When SrCuCrS3 in P21/m (spins parallel) is calculated with DFT-LDA, the net moment is 0.5 μB per atom.
When Ba₂RuHgO₆ in Fm3̄m, #225 is calculated with BEEF-vdW, the net moment is 0.2 μB per atom.
We ran DFT (PBEsol) on Sc₃Cu₄ in I4/mmm, #139 (+1.6% biaxial strain parallel to (001), zero out-of-plane strain) and found that its net moment is 0.1 μB per atom.
When CsScMnI₆ in P312, #149 (-1.5% (0001) biaxial strain) is calculated with MGGAC, the net moment is 0.6 μB per atom.